DFT results

bare Ru(0001) slab, reaction [C2H5O]* + HfI4 → I* + [C2H5O]HfI3 at a full inhibitor layer of ethanol (bound by EtOH → C2H5O* + ½ H2; 5.7 per nm²), less one molecule per cell,, lateral cell area: 1.57 nm² by rev-vdW-DF2//r2SCAN+rVV10 (remark: not checked against measurements) -> energy of the adsorbed products relative to the separated reactants -2.33 eV